Computed values

We ran DFT-r2SCAN on Ag$_{2}$CaSr (space group Amm2) and found that its average net Bader charge per Sr atom is 1.30 e, its average net Bader charge per Ca atom is 1.34 e and its average net Bader charge per Ag atom is -1.32 e.